Simulation summary

At the PBEsol level, ordered CaSe0.5Te0.5 (space group R3m) (remark: without LO-TO splitting) shows a highest zone-center phonon frequency of 222 cm-1. According to GFN1-xTB (tight binding), ordered In0.25Al0.75P (space group P-4m2) has a volume of 23 Å³/atom. At the WC level, AuCu4Sn (space group F-43m) shows a density of states within about 0.2 eV of the Fermi level of 0.354 states/eV per atom. According to r2SCAN+SOC, AgRu2W (space group Ama2) has a formation energy of 0.4 eV/atom. At the PBEsol+SOC level, RhTa (space group P4/mmm) shows a density of states within about 0.2 eV of the Fermi level of 0.745 states/eV per atom and a mean Fermi velocity of 6.169 10⁵ m/s. At the LDA level, O4PV (space group I4_1/amd) shows a calculated band gap of 0.0 eV. According to HSE06, AlB2Ga2P5 (space group Imm2) has a formation energy of -0.4 eV/atom. According to SevenNet-0 (machine-learned potential), FH3K4 (space group I4/mmm) has a formation energy of -0.8 eV/atom. At the r2SCAN level, Fe2In3Mn (space group P4/mmm) shows a net magnetic moment of 1.5 μB/atom. At the HSEsol level, BeCaGe (space group F-43m) shows a calculated band gap of 1.1 eV. At the LDA level, PtS3Se5V3 (space group P3m1) shows a density of states within about 0.4 eV of the Fermi level of 0.629 states/eV per atom, a spin polarisation near the Fermi level of 40.38 % and a largest spin moment on one atom of 1.070 μB. At the r2SCAN level, D022 TaAl3 (space group I4/mmm) (-0.5% biaxial strain in the (100) plane) shows a lowest optical phonon at the zone centre (negative if imaginary) of 167.1 cm⁻¹. In experiments on unstrained HfO2 (monoclinic, P21/c), the band gap is 5.8 eV. At the r2SCAN level, HfO2 (space group P42/nmc) (+1.5% biaxial strain in the (110) plane) shows a calculated band gap of 5.3 eV. According to PET-MAD-S 1.6 (machine-learned potential), Sn2Ge2Te7Se (space group P1) has a formation energy of -0.1 eV/atom. According to SG4, TaTiW6 (space group Amm2) has a formation energy of -0.1 eV/atom. According to DD-r2SCANH, KO2Rh (space group R3m) has a calculated band gap of 3.4 eV. According to LDA, F6OsRb (space group R-3m) (in the CsOsF6 lattice) has a largest spin moment on one atom of 2.023 μB. At the HSE06+BSE level, O6V2Zn (space group Amm2) (+2% (001) biaxial strain) shows a binding energy of the lowest direct exciton of 1.422 eV and an energy of the lowest bright exciton of 2.222 eV. According to TM, TlGaCl6 (space group R-3) has a volume of 23 Å³/atom. At the WC level, D0c AlPt3 shows a density of states within about 0.4 eV of the Fermi level of 0.546 states/eV per atom. At the PBEsol level, Ag2BiCu2Sb (space group P-4m2) shows a density of states within about 0.4 eV of the Fermi level of 0.357 states/eV per atom, a highest zone-centre vibration of the computed cell of 188.2 cm⁻¹ and an energy of mixing from AgCuSb and AgCuBi in the F-43m structure of 0.177 meV/atom. At the r2SCAN level, Cs2F5Fe (space group P4/mmm) shows a volume of 22 Å³/atom. According to PBEsol, cubic double perovskite AlNbO6Sr2 (+2% (001) biaxial strain) has a volume of 12 Å³/atom. According to HSE06, AlBrCs2F5Na (space group I4mm) has a mean electron effective mass of 0.49 m_e. At the TPSS level, ordered Cd0.75Hg0.25Se (space group R3m) shows a calculated band gap of 0.2 eV. According to PBEsol, In3PtSn8 (space group Pm-3m) (remark: without LO-TO splitting) has a highest zone-center phonon frequency of 141 cm-1. According to r2SCAN, ordered Ge0.8Sn0.2Se0.6Te0.4 (space group R3m) has a hole mass (harmonic mean over directions) of 0.377 m_e. At the rVV10 level, Nb3Te2 (space group I4/mmm) (-1% (001) biaxial strain) shows a calculated band gap of 0.0 eV. According to OFR2, Pt5Ag (space group P4/mmm) has a volume of 15 Å³/atom. According to PBEsol, HfSi2GeO8 (space group Cmm2) (at 3 GPa) has a calculated smallest direct gap of 2.696 eV. According to r2SCAN+rVV10, ordered ZnS0.4Se0.4Te0.2 (space group R3m) has a calculated smallest direct gap of 0.791 eV. According to PET-OMat-S (machine-learned potential), CsCdP (space group P63/mmc) has a shear modulus (Hill average) of 17.87 GPa, a Young's modulus (Hill average) of 43.14 GPa, an elastic constant C11 of 68.66 GPa, an elastic constant C12 of 19.26 GPa, an elastic constant C13 of 5.71 GPa and an elastic constant C33 of 36.92 GPa.